| compound | space group | theory | formation energy from the elements [eV/atom] |
|---|---|---|---|
| lithium rhenium oxide (Li<sub>5</sub>ReO<sub>6</sub>) | C2/m | r²SCAN | -2.15 |